{"formula": "Au6InZn", "sg": "P4/mmm, No. 123", "xc": "DFT (r2SCAN)", "electronic density of states at the Fermi level N(EF) [per eV per atom]": 0.32}
{"formula": "ordered Cs1.5K0.5CuAs", "sg": "Pm, No. 6", "xc": "r²SCAN+rVV10", "CBM effective mass [mₑ]": 0.43}
{"formula": "AcPdGa", "sg": "P-6m2", "xc": "DFT (r2SCAN)", "volume-normalized absorption cross section of a small nanosphere in water (400–700 nm) [μm²/μm³]": 31, "volume-normalized absorption cross section of a small nanosphere in water (700–1350 nm) [μm²/μm³]": 4.6}
{"formula": "Cs2F12Ga3Li", "sg": "R-3m, No. 166", "xc": "DFT (r2SCAN)", "Bader volume averaged over Cs sites [Å³]": 36.4, "Bader volume averaged over Li sites [Å³]": 3.0, "Bader volume averaged over Ga sites [Å³]": 6.4, "Bader volume averaged over F sites [Å³]": 14.2}